Computed values

With LAK, we obtain for ordered BaSe0.25Te0.75 (No. 65) a hole mass (harmonic mean over directions) of 0.539 m_e.
With DFT-r2SCAN, we obtain for Ni6ZnCdO14 (R3) (remark: doubtful) a hole mass (harmonic mean over directions) of 7.294 m_e.
With rVV10, we obtain for a sheet of MgCd2Cl6 (No. 12) (2-layer) a hole mass (harmonic mean over directions) of 2.966 m_e.
With rVV10, we obtain for a sheet of HgTeCl (No. 2) (4-layer) a hole mass (harmonic mean over directions) of 0.214 m_e.